Computed values

Compound & Case & Functional & Remark & Result \\
\hline
*CH2C(O)CHC(CH2)O + *O → *CH2C(O)CHC(CH)O + *OH on Ru(0001) & - & harmonic transition-state theory on RPBE//rev-vdW-DF2 & - & log10 of the forward rate constant in site⁻¹ s⁻¹ at 200 °C and unit coverages -6.3; log10 of the forward rate constant in site⁻¹ s⁻¹ at 300 °C and unit coverages -2.9; log10 of the forward rate constant in site⁻¹ s⁻¹ at 400 °C and unit coverages -0.5; log10 of the backward rate constant in site⁻¹ s⁻¹ at 300 °C and unit coverages 7.0 \\
*CH2C(CH)N → *CH2CCH + *N on theta-CuAl2(001) (Al-terminated) & - & harmonic transition-state theory on r2SCAN+rVV10//rev-vdW-DF2 & the same calculation in rev-vdW-DF2 missed its lab check on barriers; the surface itself rearranges & log10(k1/s⁻¹), forward step, T = 200 °C -1.6; log10(k1/s⁻¹), forward step, T = 300 °C 1.1; log10(k1/s⁻¹), forward step, T = 400 °C 3.0 \\
the reaction Mo(OH)* + H* → Mo* + H2O* on Mo(110) & - & harmonic transition-state theory on RPBE//rev-vdW-DF2 & the saddle is only one stage's, and another may be higher; DFT didn't follow the whole path & log10 of the forward rate constant in site⁻¹ s⁻¹ at 200 °C and unit coverages -0.9; log10 of the forward rate constant in site⁻¹ s⁻¹ at 300 °C and unit coverages 1.7; log10 of the forward rate constant in site⁻¹ s⁻¹ at 400 °C and unit coverages 3.5; log10 of the backward rate constant in site⁻¹ s⁻¹ at 300 °C and unit coverages 9.4 \\
the reaction Co(Me-amd)2* → Co(Me-amd)* + Me-amd* on Si-terminated CoSi2(111) & Me-amd: N,N'-dimethylacetamidinate & harmonic transition-state theory on RPBE//rev-vdW-DF2 & no saddle, as the path falls straight to the products & log10(k1/s⁻¹), forward step, T = 200 °C 11.0; log10(k1/s⁻¹), forward step, T = 300 °C 11.2; log10(k1/s⁻¹), forward step, T = 400 °C 11.3; log10 of the backward rate constant in site⁻¹ s⁻¹ at 300 °C and unit coverages -1.0; base-10 logarithm of the reactive sticking coefficient at 300 °C 0.0 \\
SiSiSi* → Si2* + Si* on Rh(111) & - & harmonic transition-state theory on RPBE//rev-vdW-DF2 & an adsorbate's atoms are at most weakly bonded to each other & log10(k1/s⁻¹), forward step, T = 200 °C 10.9; log10(k1/s⁻¹), forward step, T = 300 °C 11.2; log10(k1/s⁻¹), forward step, T = 400 °C 11.4; log10 of the backward rate constant in site⁻¹ s⁻¹ at 300 °C and unit coverages 10.8 \\
the reaction CCHCH2CCCHCHC* → CCHCHCCCH2CC* + H* on Ir(211) & - & harmonic transition-state theory on r2SCAN+rVV10//rev-vdW-DF2 & the same calculation in rev-vdW-DF2 missed its lab check on barriers & log10(k1/s⁻¹), forward step, T = 200 °C 3.1; log10(k1/s⁻¹), forward step, T = 300 °C 5.1; log10(k1/s⁻¹), forward step, T = 400 °C 6.5; log10 of the backward rate constant in site⁻¹ s⁻¹ at 300 °C and unit coverages 4.5 \\
W(OH)* → WO* + H* on the Si-terminated tetragonal WSi2(112) surface & - & harmonic transition-state theory on optB88-vdW//rev-vdW-DF2 & the same calculation in rev-vdW-DF2 missed its lab check on barriers; the barrier may be too low, as DFT didn't follow the whole path & log10(k1/s⁻¹), forward step, T = 200 °C 0.1; log10(k1/s⁻¹), forward step, T = 300 °C 2.2; log10(k1/s⁻¹), forward step, T = 400 °C 3.7; log10 of the backward rate constant in site⁻¹ s⁻¹ at 300 °C and unit coverages -2.1 \\
the reaction CH3C(CH2)N* → CH2C(CH2)N* + H* on Si-terminated NiSi2(111) & - & harmonic transition-state theory on optB88-vdW//rev-vdW-DF2 & the same calculation in rev-vdW-DF2 missed its lab check on barriers & log10(k1/s⁻¹), forward step, T = 200 °C 3.3; log10(k1/s⁻¹), forward step, T = 300 °C 4.9; log10(k1/s⁻¹), forward step, T = 400 °C 6.0; log10 of the backward rate constant in site⁻¹ s⁻¹ at 300 °C and unit coverages 4.3 \\
SiH2Cl* → SiHCl* + H* on the Si-terminated C54-TiSi2(111) surface & - & harmonic transition-state theory on rev-vdW-DF2 & this method missed its lab check on barriers & log10(k1/s⁻¹), forward step, T = 200 °C 10.7; log10(k1/s⁻¹), forward step, T = 300 °C 11.0; log10(k1/s⁻¹), forward step, T = 400 °C 11.2; log10 of the backward rate constant in site⁻¹ s⁻¹ at 300 °C and unit coverages 8.9 \\
the reaction Al(C2H5)(CH3)* → Al(CH3)* + C2H5* on Al-terminated Al3Ti(110) & - & harmonic transition-state theory on r2SCAN+rVV10//rev-vdW-DF2 & the same calculation in rev-vdW-DF2 missed its lab check on barriers; no saddle, as the path falls straight to the products & log10(k1/s⁻¹), forward step, T = 200 °C 12.4; log10(k1/s⁻¹), forward step, T = 300 °C 12.4; log10(k1/s⁻¹), forward step, T = 400 °C 12.4; log10 of the backward rate constant in site⁻¹ s⁻¹ at 300 °C and unit coverages 12.0 \\
the reaction Ta((CH3)3CN)(CH3NCH2)(N(CH3)2)2* → Ta((CH3)3CN)(N(CH3)2)2* + CH3NCH2* on Si-terminated TaSi2(10-12) & - & harmonic transition-state theory on RPBE//rev-vdW-DF2 & - & log10(k1/s⁻¹), forward step, T = 200 °C 0.5; log10(k1/s⁻¹), forward step, T = 300 °C 2.6; log10(k1/s⁻¹), forward step, T = 400 °C 4.1; log10 of the backward rate constant in site⁻¹ s⁻¹ at 300 °C and unit coverages -3.2 \\
the reaction SiHI3* → SiHI2* + I* on Si-terminated ZrSi2(021) (axes c < a < b) & - & harmonic transition-state theory on optB88-vdW//rev-vdW-DF2 & the same calculation in rev-vdW-DF2 missed its lab check on barriers; no saddle, as the path falls straight to the products & log10(k1/s⁻¹), forward step, T = 200 °C 11.5; log10(k1/s⁻¹), forward step, T = 300 °C 11.7; log10(k1/s⁻¹), forward step, T = 400 °C 11.8; log10 of the backward rate constant in site⁻¹ s⁻¹ at 300 °C and unit coverages -3.2; base-10 logarithm of the reactive sticking coefficient at 300 °C 0.0 \\
reaction SiOCH(CH2N(CH3)2)(CH3)* → dmap* + Si* on Ni-terminated δ-Ni2Si(100) (axes b < a < c) & dmap: 1-dimethylamino-2-propoxide & harmonic transition-state theory on optB88-vdW//rev-vdW-DF2 & the same calculation in rev-vdW-DF2 missed its lab check on barriers; the saddle has no imaginary mode on a rigid slab & log10(k1/s⁻¹), forward step, T = 200 °C 2.4; log10(k1/s⁻¹), forward step, T = 300 °C 4.2; log10(k1/s⁻¹), forward step, T = 400 °C 5.5 \\
reaction Sc(acac)* + H* → Sc* + Hacac* on Sc/Si-terminated ScSi(010) (axes c < a < b) & Hacac: acetylacetone (enol), acac: acetylacetonate & harmonic transition-state theory on rev-vdW-DF2 & this method missed its lab check on barriers; the program warned about an electronic state; the saddle is only one stage's, and another may be higher; DFT didn't follow the whole path & log10 of the forward rate constant in site⁻¹ s⁻¹ at 200 °C and unit coverages -23.2; log10 of the forward rate constant in site⁻¹ s⁻¹ at 300 °C and unit coverages -16.9; log10 of the forward rate constant in site⁻¹ s⁻¹ at 400 °C and unit coverages -12.5; log10 of the backward rate constant in site⁻¹ s⁻¹ at 300 °C and unit coverages 10.0 \\
COOH* → COH* + O* on Ni(111) & - & harmonic transition-state theory on rev-vdW-DF2 & this method missed its lab check on barriers & log10(k1/s⁻¹), forward step, T = 200 °C 1.2; log10(k1/s⁻¹), forward step, T = 300 °C 3.2; log10(k1/s⁻¹), forward step, T = 400 °C 4.6; log10 of the backward rate constant in site⁻¹ s⁻¹ at 300 °C and unit coverages 0.5 \\
reaction Al(N(CH3)2)(Cp)* → Al(Cp)* + N(CH3)2* on Al-terminated γ-TiAl(110) & - & harmonic transition-state theory on r2SCAN+rVV10//rev-vdW-DF2 & the same calculation in rev-vdW-DF2 missed its lab check on barriers; the slab's lower magnetic state isn't used & log10(k1/s⁻¹), forward step, T = 200 °C 2.7; log10(k1/s⁻¹), forward step, T = 300 °C 4.6; log10(k1/s⁻¹), forward step, T = 400 °C 5.9; log10 of the backward rate constant in site⁻¹ s⁻¹ at 300 °C and unit coverages 6.3 \\
the reaction Mo(CO)5* → Mo(CO)4* + CO* on Si-terminated tetragonal MoSi2(112) & - & harmonic transition-state theory on RPBE//rev-vdW-DF2 & - & log10(k1/s⁻¹), forward step, T = 200 °C 5.5; log10(k1/s⁻¹), forward step, T = 300 °C 6.6; log10(k1/s⁻¹), forward step, T = 400 °C 7.4; log10 of the backward rate constant in site⁻¹ s⁻¹ at 300 °C and unit coverages 9.0 \\